First-principles data

When InGa2AsBi2 (I-4m2) (constrained to the InGa2AsSb2 lattice) is calculated with DFT-r2SCAN, the calculated energy band gap is 0.0 eV. We ran GW (G0W0 from PBE) on Li2CN2 (I4/mmm) and found that its calculated energy band gap is 5.9 eV.